First-principles data

Formula, Space group, Theory, Result
PtS2, Fd-3m, r²SCAN, mean Bader basin volume (Pt) 15.9 Å³; mean Bader basin volume (S) 23.3 Å³
Cu2NiF6, C2/c, HSE, sizes of the largest moments within atomic spheres (Ni) 1.75 μB; sizes of the largest moments within atomic spheres (Cu) 0.80 μB
Br1 Cl2 Cr1 K1, "P4/mmm, no. 123", r²SCAN+U+rVV10, mean Bader basin volume (K) 22.3 Å³; mean Bader basin volume (Cr) 11.1 Å³; mean Bader basin volume (Br) 34.6 Å³; mean Bader basin volume (Cl) 29.3 Å³
LiLa2ReO6, P21/c, r²SCAN, bulk modulus 106 GPa
Au2 La1 Zn6, "P4/mmm, no. 123", r²SCAN, "electrons per atom (filled shells, Zn 3d) 10; band centre from the Fermi level (filled shells, Zn 3d) -7.78 eV"
C1 N2 S2 Y6, "C2/m, no. 12", r²SCAN, elastic constant (C46) -1.3 GPa
Pr(NH2SO3)3·2H2O, "P-1, no. 2", r²SCAN+rVV10, bulk over shear modulus 1.78; longitudinal sound speed 4.26 km/s; transverse sound speed 2.42 km/s; mean sound speed 2.69 km/s; Debye temperature 370 K; minimum lattice thermal conductivity 1.1 W/(m K)
ZnAl2B28, P1, r²SCAN, mean electron effective mass 0.98 electron masses
Hg2 O1 Rb4, "C2/m, no. 12", r²SCAN, mean Bader charge (Rb) 0.69 e; mean Bader charge (Hg) -0.64 e; mean Bader charge (O) -1.50 e
Al1 Cr2 Mn3, "P4/mmm, no. 123", r²SCAN, site moments (Cr) -2.91 μB; site moments (Al) -0.09 μB
Ni7 Si2 Y3, "R-3m, no. 166", r²SCAN, unscreened plasma energy of free electrons 3.32 eV; least unscreened plasma energy over polarisations 2.97 eV; lowest plasmon 14.84 eV; plasmonic quality −ε1/ε2 at 633 nm 0.34; sunlight absorbed by an opaque piece 40 %; daylight through a 10 nm film 30 %
Cr1 Pd12 Sc3, "P4/mmm, no. 123", r²SCAN, volume 15 Å³ per atom